PET-OMAD-S (machine-learned potential) run on Al1 Ga2 Sc12 Zn1 (Imm2) finished: bulk modulus = 62 GPa
MACE-MPA-0 (machine-learned potential) run on In2 La2 O8 Rb1 Tl3 (C2/m) finished: bulk modulus = 77 GPa